Formula, Space group, System, Method, Result, experimental value
Ga4Al4N4AsP3, R3m, -, DFT (PBE), E_form -0.34 eV atom⁻¹, -
B20 NiSi, P213, "(001) surface, 11.3 Å film", WC, electron work function 4.77 eV, NiSi (Pnma): work function = 4.82 eV
cubic InP4Y3, "Pm-3m, cubic", -, HSEsol, computed band gap E_g 0.00 eV, -
rhombohedral cadmium silicon diarsenide (11-20), "R3m, rhombohedral", film 4.2 angstroms in thickness, PET-OMat-S (machine-learned potential), surface energy γ 0.21 J m-2, -
rhombohedral AlCu (10-10), "R-3m, rhombohedral", film 6.4 angstroms in thickness, r2SCAN+D3(BJ), electron work function 4.33 eV, -
chalcostibite copper antimony disulphide (100), "Pnma, orthorhombic", film 12.0 angstroms in thickness, DFT (PBE), E_vac − E_VBM 5.08 eV, "CuSbS2 (Pnma): ionisation energy = 4.98 eV (thermally treated, after in vacuo surface cleaning, residual Na and oxide, XPS)"
rhombohedral ordered Hf0.75Ti0.25C, "R-3m, rhombohedral", -, DFT (PBE), density of states within about 0.4 eV of the Fermi energy 0.150 states/eV per atom, -
TaSi2C3, P3m1, "(11-20) surface, 9.5 Å film", DFT (PBEsol), computed band gap E_g 0.00 eV, -
monoclinic HfMo2S8Zr, "Pm, monoclinic", -, PBE+D3(BJ), E_form -1.16 eV atom⁻¹, -
orthorhombic ordered W0.5Mo0.5O2 (010), "Cmmm, orthorhombic", film 14.0 angstroms in thickness, PET-OMAD-S (machine-learned potential), surface energy γ 1.49 J m-2, -
rhombohedral CNTiV (11-20), "R3m, rhombohedral", film 8.8 angstroms in thickness, DFT (PBEsol), surface energy γ 3.04 J m-2, -
monoclinic AsCl2PSn2, "Pm, monoclinic", "sulfur-for-arsenic substitution, S doping level: 12.5%", r2SCAN+D3(BJ), a-axis length 6.373 Å; cell parameter along the b axis 4.030 Å; cell parameter along the c axis 6.917 Å; average of the 3 shortest interatomic distances from the doping site 2.544 Å; volume change per atom 0.372 %, -